DFT results

HSE06 ΔSCF on r2SCAN+rVV10 geometries gives a surface Si atom (bonded to N and 2 Si, and to O of the adsorbate; 1.6 Å below the adsorbate-free surface's top heavy atom) beside reacted CO2 (inserted into a surface Si-Si bond) on NH₂- and H-passivated Si(100)-2×1 (one of each per dimer, NH₂ lining one side of the row and H the other) (coverage 0.85 × 10¹⁴ cm⁻²) (remark: other products may be lower) an EB(Si 2p3/2) (adsorbate-free surface E_vac = 0, calibrated to one experimental line) of 104.88 eV and an EB(Si 2p3/2) − EB(substrate Si 2p3/2) of 1.53 eV.